Calculated properties

Compound	Space group	Method	Result
Mg4 Pt3 Rh1	P4/mmm	DFT-r2SCAN	rhodium 4d occupation number per atom 8.9; centre of gravity of the occupied Rh 4d states with respect to the Fermi energy -1.84 eV; platinum 5d occupation number per atom 9.4; centre of gravity of the occupied Pt 5d states with respect to the Fermi energy -3.34 eV
Ti6 W1 Zn5	Cmmm	DFT-r2SCAN	ΔHf -0.21 eV per atom
C1 Cr2 Hf2 Si2	C2/m	DFT-r2SCAN	plasma frequency 3.10 eV; r.m.s. Fermi speed 2.97 ×10⁵ m/s; ρ·λ 16.3 ×10⁻¹⁶ Ω m²; minimum plasma frequency 2.68 eV; ωp,max 3.30 eV; ρλ product along the best axis 14.1 ×10⁻¹⁶ Ω m²
Be1 Cs1 Pa1 S4	P21/m	r2SCAN+rVV10	Bader partial charge averaged over Cs sites 0.83 e; Bader partial charge averaged over Be sites 1.66 e; Bader partial charge averaged over Pa sites 2.36 e; Bader partial charge averaged over S sites -1.22 e
K2VF5·H2O	C2/c	r2SCAN+U	energy separation to the next valence band of the same spin 0.00 eV
Ca1 Cl6 Ge1 Pb1	P42nm	r2SCAN+rVV10	energy above hull (E_hull) 71 meV atom⁻¹; cohesive energy Ec 3.59 eV per atom; volumetric mass density 3.40 g/cm3; energy of formation including the spin-orbit interaction -1.638 eV per atom
Ag3 Sc1 Y2	P4/mmm	DFT-r2SCAN	Bader partial charge averaged over Y sites 1.58 e; Bader partial charge averaged over Sc sites 1.54 e; Bader partial charge averaged over Ag sites -1.57 e
LaSc4Pd5	P4/mmm	DFT-r2SCAN	volume 19.0 Å³ per atom
Ni2P5O16	P2/c	r2SCAN+U	incompressibility 46 GPa
Ca2 Sn4 Sr1	C2/c	DFT-r2SCAN	first-neighbor distance r(Sn–Sn) 2.92 Å; Ca–Sn nearest-neighbor distance 3.21 Å; Sr–Sn nearest-neighbor distance 3.41 Å
At1 Br5 La2	Pm	r2SCAN+rVV10 shifted to the HSE06 gap	refractive index for 589 nm light polarised at an angle of 3° to the a-axis 2.14; refractive index at 589 nm approximately along c* 2.20; refractive index nb at 589 nm 2.22
Br12 Ca5 Sr1	C2/m	r2SCAN+rVV10 shifted to the HSE06 gap	refractive index at 589 nm normal to the ab plane 1.78; refractive index nb at 589 nm 1.82; a-axis refractive index at 589 nm 1.82
C6H12F6O8S4Sr	C2/c	r2SCAN+rVV10	C46 -1.1 GPa
Sn1 Zn1	P63/mmc	DFT-r2SCAN	⟨V_Bader⟩(Zn) 16.6 Å^3; ⟨V_Bader⟩(Sn) 27.0 Å^3
F6 O10 Pr4 Se3	C2/c	DFT-r2SCAN	electron mass parallel to the b-axis 1.6 m0; electron effective mass along [001] 1.8 m0
F2 O1 Sn2	P42/nmc	DFT-r2SCAN	tin 5s occupation number per atom 1.7; mean energy of the filled tin 5s states measured from the valence band edge -4.18 eV; tin 5p occupation number per atom 1.0; mean energy of the filled tin 5p states measured from the valence band edge -3.84 eV; oxygen 2p occupation number per atom 5.0; mean energy of the filled oxygen 2p states measured from the valence band edge -3.76 eV
C13H15BrO3	P21	r2SCAN+rVV10	energy above hull (E_hull) 226 meV atom⁻¹; cohesive energy Ec 4.73 eV per atom; volumetric mass density 1.61 g/cm3
Ba4 Br2 Pt1 Se1	P2/m	r2SCAN+rVV10	main component Vzz of the EFG tensor at Se 2.62 ×10²¹ V/m²; EFG asymmetry (Se) 0.03
Ni1 Se7 Ta2	C2/m	r2SCAN+rVV10	ΔHf -0.70 eV per atom
Au1 Mo1 V14	P4/mmm	DFT-r2SCAN	volumetric mass density 7.64 g/cm3
Tl2PbGe2S6	C2/c	r2SCAN+rVV10	energy above hull (E_hull) 5 meV atom⁻¹; cohesive energy Ec 3.65 eV per atom; volumetric mass density 5.53 g/cm3; energy of formation including the spin-orbit interaction -0.468 eV per atom
farringtonite (Mg3(PO4)2)	-	DFT-r2SCAN	K/μ 1.79; longitudinal acoustic velocity 7.20 km/s; transverse elastic wave velocity vt 4.07 km/s; average acoustic velocity 4.53 km/s; θ_Debye 586 K; theoretical minimum κL 1.6 W/mK
CH8BeF4LiNO	P21/c	r2SCAN+rVV10	main component Vzz of the EFG tensor at Li -0.066 ×10²¹ V/m²; EFG asymmetry (Li) 0.51; magnitude of e²qQ/h at the Li site 0.064 MHz; highest pure quadrupole resonance frequency of lithium 0.034 MHz; main component Vzz of the EFG tensor at Be -0.119 ×10²¹ V/m²; EFG asymmetry (Be) 0.75
Au2 La1 Si1	Cmcm	DFT-r2SCAN	main component Vzz of the EFG tensor at La 9.41 ×10²¹ V/m²; EFG asymmetry (La) 0.69; magnitude of e²qQ/h at the La site 46.9 MHz; highest pure quadrupole resonance frequency of lanthanum 9.53 MHz; main component Vzz of the EFG tensor at Si -2.89 ×10²¹ V/m²; EFG asymmetry (Si) 0.50